[HSE] interstitial H near the interface of Al2O3 on As-terminated In0.5Ga0.5As(001), 1.6 Å into the In0.5Ga0.5As from interface 2, the lower As-terminated (001) face of In0.5Ga0.5As against Al2O3, bonded to 1 As at charge +1, bonded to 1 As at charge -1 (remark: one site in one model; a metastable level; not converged with the cell's size; this method missed its lab check; includes rebonding): vertical level above valence band of In0.5Ga0.5As (charge -1 to 0) = 0.15 eV, relaxation energy after the vertical transition (charge -1 to 0) = 0.38 eV, mass-weighted displacement ΔQ between the charge states (0/-1) = 6.2 amu^½ Å